{"compound": "GaInSc2O6", "space_group": "R3, no. 146", "method": "DFT-LDA", "remark": "doubtful: it includes the strain energy of another functional's geometry", "ΔH_mix relative to ScInO3 (R32) and ScGaO3 (R32) [meV per atom]": -2.498}